Computed values

r2SCAN run on Ta2PdC (R-3m), neutral Pd vacancy, 28-atom cell finished: average outward displacement of the defect's nearest neighbors = 0.004 Å, displacement d_max of the most displaced host atom = 0.049 Å
r2SCAN run on RhCoCu2Al6 (P3m1), neutral Rh-on-Al antisite (next to 6 Al, 3 Co, 1 Cu and 1 Rh), 30-atom cell finished: average outward displacement of the defect's nearest neighbors = -0.030 Å, displacement d_max of the most displaced host atom = 0.128 Å
r2SCAN run on CsLiCd3O4 (Cm), neutral Cd vacancy defect (site 3 of 3), 27-atom cell finished: average outward displacement of the defect's nearest neighbors = 0.244 Å, displacement d_max of the most displaced host atom = 0.363 Å
PBEsol run on ordered Cd0.75Zn0.25Se0.25Te0.75 (Pm), neutral Se-on-Te antisite defect (next to 3 Cd and 1 Zn), 32-atom cell finished: average outward displacement of the defect's nearest neighbors = -0.135 Å, displacement d_max of the most displaced host atom = 0.140 Å
r2SCAN run on Mg5ZnO6 (R32), neutral Mg vacancy (site 1 of 2), 48-atom cell finished: average outward displacement of the defect's nearest neighbors = 0.187 Å, displacement d_max of the most displaced host atom = 0.211 Å
r2SCAN run on NbRh5Si (P4/mmm), neutral Si-on-Rh antisite (11-fold site), 28-atom cell finished: average outward displacement of the defect's nearest neighbors = -0.027 Å, displacement d_max of the most displaced host atom = 0.159 Å
r2SCAN run on Hf4Cr2CN5 (P-3m1), neutral Hf vacancy (next to 3 C and 3 N), 48-atom cell finished: average outward displacement of the defect's nearest neighbors = 0.086 Å, displacement d_max of the most displaced host atom = 0.112 Å
r2SCAN run on Zr2NiAu3Al2 (P3m1), neutral Zr vacancy defect (next to 6 Al, 7 Au and 1 Ni), 32-atom cell finished: average outward displacement of the defect's nearest neighbors = -0.015 Å, displacement d_max of the most displaced host atom = 0.140 Å
r2SCAN run on La2Ir4CuSi3 (P-4m2), neutral Si vacancy (5-fold site), 30-atom cell finished: average outward displacement of the defect's nearest neighbors = 0.098 Å, displacement d_max of the most displaced host atom = 0.549 Å
PBEsol run on Zr6MnS2 (P31m), neutral Mn-on-S antisite defect, 27-atom cell finished: average outward displacement of the defect's nearest neighbors = 0.030 Å, displacement d_max of the most displaced host atom = 0.071 Å
PBEsol run on RuNi6Cu (P4/mmm), neutral Ru vacancy defect, 32-atom cell finished: average outward displacement of the defect's nearest neighbors = -0.034 Å, displacement d_max of the most displaced host atom = 0.034 Å
r2SCAN run on potassium hexachloroniobate(IV) (K2NbCl6) (P4/mnc), neutral Nb vacancy defect, 36-atom cell finished: average outward displacement of the defect's nearest neighbors = 0.269 Å, displacement d_max of the most displaced host atom = 0.625 Å